Calculated properties

Task: estimate the binary-encounter-Bethe (BEB) theory on Hartree-Fock orbitals with an ωB97M-V threshold result for gaseous Mo(C2Me2)(CO)4 (name: (2-butyne)tetracarbonylmolybdenum) (remark: not checked against measurements; Hartree-Fock's electronic state may differ from DFT's).
Answer: peak total electron-impact ionization cross section 24.3 Å² and electron energy at the peak of the ionization cross section 84 eV

Q: What does binary-encounter-Bethe (BEB) theory on Hartree-Fock orbitals with an ωB97M-V threshold give for gaseous PH(OMe) (name: hydrido(methoxo)phosphorus) (remark: not checked against measurements)?
A: The peak total electron-impact ionization cross section is 8.00 Å² and the electron energy at the peak of the ionization cross section is 74 eV.

Q: What does binary-encounter-Bethe (BEB) theory on Hartree-Fock orbitals with an ωB97M-V threshold give for gaseous InFI (name: fluoroiodoindium) (remark: not checked against measurements)?
A: The peak total electron-impact ionization cross section is 9.57 Å² and the electron energy at the peak of the ionization cross section is 70 eV.

Q: What does binary-encounter-Bethe (BEB) theory on Hartree-Fock orbitals with an ωB97M-V threshold give for gaseous BH(AsH3) (name: (arsine)hydridoboron) (remark: not checked against measurements; a ground state's spin is unsure; a species has a lower, rearranged form)?
A: The peak total electron-impact ionization cross section is 7.99 Å² and the electron energy at the peak of the ionization cross section is 58 eV.